With binary-encounter-Bethe (BEB) theory on G0W0 levels//ωB97X-D3(BJ), we obtain for gaseous SrCp (name: (cyclopentadienyl)strontium) (remark: not checked against measurements) a Maxwell-averaged electron ionisation rate coefficient ⟨σv⟩ at T_e = 2 eV of 5.4e-15 m³/s, a Maxwell-averaged electron ionisation rate coefficient ⟨σv⟩ at T_e = 3 eV of 1.9e-14 m³/s, a Maxwell-averaged electron ionisation rate coefficient ⟨σv⟩ at T_e = 5 eV of 6e-14 m³/s and a Maxwell-averaged electron ionisation rate coefficient ⟨σv⟩ at T_e = 10 eV of 1.9e-13 m³/s.